Calculated properties

crystal  symmetry  case  theory  density of states within about 0.4 eV of the Fermi level [states/eV per atom]
Al₇P₂N₃Sb₂  R3m  -  HSE06  0.165
HfNbSe₄  P2/m  -  optB88-vdW  0.484
Y₃HfAl₈  P3m1  same cell size and shape as Sc₃HfAl₈  r2SCAN+SOC  0.446
TiNb₂Fe₂Pd  I4mm  -  LDA  0.966